Compound	Space group	System	Theory	Remark	Result
amorphous HfO2 on amorphous SiO2 (model 2)	-	Hf atom (bonded to 5 O at 1.91 to 2.38 Å; 1.3 Å into the amorphous HfO2 from the interface) in a stack	HSE06 ΔSCF	atoms' shifts narrowly missed their lab check; one small model of the interface; the frozen core made Hf's shifts 21% too large in test molecules	Hf 4f XPS peak shift towards higher binding energy from the average position inside the amorphous HfO2 0.18 eV
monoclinic HfO2	#14	H–vacancy complex (H_{i}–Va_{O}), charge -1, on the O site with 4 Hf at 2.14 to 2.25 Å, atom: Hf with 1 H at 1.97 Å and 6 O at 2.07 to 2.28 Å, 2.0 Å from the defect	PBEsol ΔSCF on r2SCAN geometries	such values missed their lab check, which had only other elements; the frozen core may make Hf's shifts 10 to 20% too large	Hf 4f core-level shift relative to the perfect crystal -1.08 eV
HfZrO4	Pc	interstitial O, polar orthorhombic phase, Hf and Zr in alternate (001) planes, charge -2, atom: Hf with 8 O at 2.06 to 2.32 Å, 2.1 Å from the defect	r2SCAN ΔSCF	such values missed their lab check, which had only other elements; the frozen core may make Hf's shifts 10 to 20% too large	Hf 4f core-level shift relative to the perfect crystal -0.54 eV; Hf 4f initial-state CLS vs. defect-free bulk -0.48 eV; ΔE_B(Hf 4f) due to final-state effects (vs. the pristine host) -0.06 eV